Computed values

monoclinic KRbLaYTe₃S in #6
functional: HSE
atomic volume: 36 Å^3/atom